Simulation summary

Compound, Symmetry, Case, Functional, Remark, Surface energy [J/m2]
Nb2CuSi2, Immm, "(100) surface, 3.7 Å film", DFT (PBEsol), -, 2.52
SrO2 (strontium oxide), #71, "(001) slab, thickness t = 9.7 Å", HISS, doubtful: it includes the strain energy of another functional's geometry, 0.71
ordered LaGa0.8Al0.2 (101) surface, #123, thickness t = 10.9 Å, r2SCAN+SOC, doubtful: it includes the strain energy of another functional's geometry, 1.13
Pt2AgZn2, P4/mbm, "(100) surface, 7.3 Å film", DFT (PBEsol), -, 1.73
AuCu2 intermetallic, #139, "(110) slab, thickness t = 6.5 Å", N12, doubtful: it includes the strain energy of another functional's geometry, 1.15
CaAu2AgAl2 intermetallic, #164, "(11-20) slab, thickness t = 11.1 Å", HSE06 hybrid DFT, doubtful: it includes the strain energy of another functional's geometry, 1.03
Ba2Cu2Cd2S5 (barium copper cadmium sulfide), #12, "(100) slab, thickness t = 19.9 Å", MACE-MPA-0 (machine-learned potential), -, 0.45
AgCu intermetallic, #129, "(100) slab, thickness t = 4.3 Å", PET-MAD-S 1.6 (machine-learned potential), -, 1.38
MnFe2Ni2 intermetallic, #166, "(0001) slab, thickness t = 4.0 Å", PET-OMat-S (machine-learned potential), -, 2.17
BeTl2SiTe4 (100) surface, #121, thickness t = 8.3 Å, r2SCAN+SOC, doubtful: it includes the strain energy of another functional's geometry, 0.18
TaMn2Ge, Fm-3m, "(110) surface, 6.2 Å film", r2SCAN+rVV10, -, 1.83
ScO2 (scandium oxide), #12, "(010) slab, thickness t = 8.4 Å", MACE-MPA-0 (machine-learned potential), -, 1.25
MgScAu2 intermetallic, #225, "(110) slab, thickness t = 14.0 Å", r2SCAN+SOC, doubtful: it includes the strain energy of another functional's geometry, 1.14
Ti2InN (titanium indium nitride), #166, "(11-20) slab, thickness t = 4.6 Å", PET-OMat-S (machine-learned potential), -, 1.71
Au3InGaSb (gold indium gallium antimonide), #11, "(100) slab, thickness t = 7.7 Å", r2SCAN meta-GGA, -, 0.66
SrAu3Si2 (strontium gold silicide), #12, "(100) slab, thickness t = 21.9 Å", rev-vdW-DF2, doubtful: it includes the strain energy of another functional's geometry, 1.00
LaNi2SnP (lanthanum nickel tin phosphide), #129, "(100) slab, thickness t = 4.3 Å", DFT-LDA, doubtful: it includes the strain energy of another functional's geometry, 1.23
YIr4Ga6, I-42m, "(001) surface, 4.6 Å film", DFT-LDA, doubtful: it includes the strain energy of another functional's geometry, 2.00
Pb2HfRuO6 (lead hafnium ruthenium oxide), #87, "(100) slab, thickness t = 8.5 Å", MACE-MPA-0 (machine-learned potential), -, 0.90
RhCo3Ni2 intermetallic, #156, "(11-20) slab, thickness t = 3.8 Å", DFT (PBEsol), -, 2.75
MgCdSeTe (11-20) surface, #160, thickness t = 4.4 Å, r2SCAN+D3(BJ)-ATM, doubtful: it includes the strain energy of another functional's geometry, 0.38
Ni3Au2In2 intermetallic, #166, "(0001) slab, thickness t = 6.7 Å", HSE06 hybrid DFT, doubtful: it includes the strain energy of another functional's geometry, 1.08
RbLiPbCl6 (rubidium lithium lead chloride), #149, "(11-20) slab, thickness t = 6.6 Å", HSE06 hybrid DFT, -, 0.06
CsH (cesium hydride), #194, "(10-10) slab, thickness t = 14.9 Å", SCAN+rVV10, doubtful: it includes the strain energy of another functional's geometry, 0.24
YNiSiN (100) surface, #129, thickness t = 5.4 Å, MACE-MPA-0 (machine-learned potential), -, 1.65
YB2C2 (101) surface, #140, thickness t = 8.5 Å, PET-OMAD-S (machine-learned potential), -, 1.84
HfCoGe2 (hafnium cobalt germanide), #129, "(100) slab, thickness t = 11.3 Å", HSE06 hybrid DFT, doubtful: it includes the strain energy of another functional's geometry, 1.87
ScPtIn2 intermetallic, #139, "(100) slab, thickness t = 9.0 Å", r2SCAN meta-GGA, -, 0.95
MgPt2In intermetallic, #139, "(100) slab, thickness t = 8.3 Å", PET-OMat-S (machine-learned potential), -, 1.03
Zr2Ga intermetallic, #194, "(10-10) slab, thickness t = 4.2 Å", r2SCAN meta-GGA, -, 1.96
Ba2Zn2O2SeTe, P3m1, "(11-20) surface, 8.4 Å film", SevenNet-l3i5 (machine-learned potential), -, 0.36
wurtzite-stannite Li2CdGeS4 (010) surface, -, thickness t = 13.6 Å, HSE06 hybrid DFT, -, 0.22